## the reaction CHCHCC(C)O* → CCHCC(C)O* + H* on Ir(211)
optB88-vdW//rev-vdW-DF2 results
remark: not checked against measurements
reaction energy E_rxn, non-interacting separate adsorbates: 0.13 eV

## amorphous In-Ga-Zn-O (In:Ga:Zn = 5:1:3), O atom (bonded to 2 In and 2 Zn; 2.63 Å from the defect) at an O vacancy (charge 0; the missing O was bonded to 4 In; nearest metals In at 1.7 Å, In at 1.9 Å, In at 2.1 Å, In at 2.6 Å and Zn at 3.2 Å)
HSE06 on r2SCAN geometries results
remark: such values missed their lab check; a learned potential made the glass; it may ionize in a larger cell
electric quadrupole coupling constant C_Q of the O-17 nucleus: 1.46 MHz

## the gas-phase reaction SnMe3(tBu) → SnMe3 + tBu
r2SCAN-D4//PBE0-D3(BJ) results
bond dissociation enthalpy at 298 K: 217.3 kJ mol⁻¹

## rock-salt-structured MgO with Mg-site Be substitution (1 in 16 f.u.), (001) film at +1% biaxial strain, space group Cm
DD-PBE0 on r2SCAN+rVV10 geometries results
remark: not checked against measurements
calculated band-gap energy: 7.76 eV

## bis(bis(trimethylsilyl)amido)germanium adsorbed on bare Cu(111), coverage 0.67 per nm², intact
r2SCAN+rVV10 results
adsorbate net charge from Bader analysis: -0.08 e
change in work function on adsorption (ΔΦ): -0.82 eV

## gaseous MoH(OB(OSiH3)2)(MeCp)(CO)(NO)
ωB97X-D3(BJ) results
magnitude of the dipole moment: 4.14 D

## pristine W(110), reaction APTES → C9H22NO3Si* + H* (by C-H scission; APTES = (3-aminopropyl)triethoxysilane), 1.13 nm² cell, gas at 10 Pa
transition-state theory on rev-vdW-DF2//r2SCAN+rVV10 results
remark: this method missed its lab check on sticking probabilities; with estimated vibrations
log10 of the net turnover frequency in s⁻¹ at 150 °C, neglecting competing reactions: 4.2
log10 of the net turnover frequency in s⁻¹ at 250 °C, neglecting competing reactions: 4.2
log10 of the net turnover frequency in s⁻¹ at 350 °C, neglecting competing reactions: 4.2
log10 of the net turnover frequency in s⁻¹ at 450 °C, neglecting competing reactions: 4.1

## gas-phase reaction TiCl(OH)3 → TiCl(OH)2 + OH
CCSD(T)//PBE0-D3(BJ) results
remark: not checked against measurements
bond dissociation enthalpy at 298 K: 436.2 kJ mol⁻¹

## amorphous HfO₂ surface with an OH density of 6.7 nm⁻², MoCl5 adsorbed on a full inhibitor layer of acetic acid (bound by AcOH + OH* → C2H3O2* + H2O; 6.7 per nm²), less one molecule per cell,, 1.19 nm² cell, gas at 10 Pa
transition-state theory on optB88-vdW//r2SCAN+rVV10 results
remark: not checked against measurements; one patch of a glass that a learned potential made; with estimated vibrations
log10 θeq of the intact molecule at 400 °C, neglecting reactions: -4.3

## AlN (aluminum nitride) (P6₃mc, hexagonal), cadmium on an aluminum site at an I2-type (0001) stacking fault, charge -1
PBEsol on r2SCAN geometries results
remark: not checked against measurements
dopant segregation energy at the site closest to the fault plane, taken from the side of the polar fault with the lower dopant energy, negative values meaning segregation is favored: 0.034 eV
minimum segregation energy over sites near the planar fault, for the side of the polar fault on which the defect has the lower energy, negative if bound to the fault: -0.062 eV

## SiH3(NMe2) adsorbed on bare rutile SnO2(110), coverage 0.78 per nm², intact
r2SCAN+rVV10 results
remark: at best metastable, as a reacted form is lower in r2SCAN+rVV10
adsorbate net charge from Bader analysis: 0.44 e
vacuum-level change caused by the adsorbate: -0.63 eV

## Hf(OMe)4 adsorbed on bare TiN(100), coverage 0.86 per nm², intact
r2SCAN+rVV10 results
adsorption-induced deformation energy of the surface: 0.68 eV
ΔE_def of the adsorbate: 2.93 eV
interaction energy (E_int) of the distorted fragments, adsorbate and surface: -7.37 eV
nonlocal correlation contribution to the adsorption energy (dispersion): -0.99 eV